Simulation summary

compound	symmetry	case	functional	mean dopant–neighbour distance over the 6 closest atoms [angstrom]	per-atom volume change ΔV/V0 [%]
rhombohedral Al3N7Sc3Y	R3m, #160	Si_N defect (site 6 of 7), with 4.76% silicon	DFT-PBEsol	2.528	4.085